[r²SCAN+U] Li2ZnMo2O8 [P1]: volume = 15.1 Å³/atom
[DFT (PBEsol)] K2Mo6Se3S3 [P-3]: volume = 21.7 Å³/atom
[DFT (r2SCAN)] Ag2Be3O4 (silver beryllium oxide) [R-3m]: volume = 9.9 Å³/atom
[r²SCAN+rVV10] SrLa2Y5NiBi6S2 [P63mc]: volume = 28.8 Å³/atom
[DFT (r2SCAN)] Ag3VSe4 [P-43m]: volume = 29.3 Å³/atom
[DFT (r2SCAN)] Mn6SnO8 (manganese tin oxide) [Fm-3m]: volume = 11.7 Å³/atom
[DFT (r2SCAN)] AlTiO3F [P42/m]: volume = 9.9 Å³/atom
[DFT-LDA] Yb2Pd6Si (ytterbium palladium silicide) [R-3m]: volume = 16.4 Å³/atom
[DFT (r2SCAN)] Lu12V8C19 (lutetium vanadium carbide) [R-3m]: volume = 12.3 Å³/atom
[DFT (r2SCAN)] Co3Si (cobalt silicide) [Cmmm]: volume = 10.6 Å³/atom
[r²SCAN+U] YMoO3 (yttrium molybdenum oxide) [Pnma]: volume = 12.4 Å³/atom
[DFT (r2SCAN)] LiGdOSe [P4/nmm]: volume = 17.3 Å³/atom